compound  symmetry  system  theory  remark  electron work function [eV]
MgBa  P4/mmm  (101) slab, 12.1 Å film  HSE  -  2.46
TaSnSe4  C2/m  sheet, 2 layers  vdW-DF-C09  doubtful  5.44
Hf4SiP  P4/mcc  (101) slab, 6.0 Å film  r²SCAN  -  3.35
Zr2TiSe6  -  neutral Se vacancy in a sheet, 36-atom cell  r²SCAN  -  5.09